Simulation summary

GGA-PBEsol predicts that a (100)-oriented film of BaPt4Si4 (approximately 13 Å thick, indexed in the unit cell of the ordered structure) has a vacuum work function of 4.29 eV.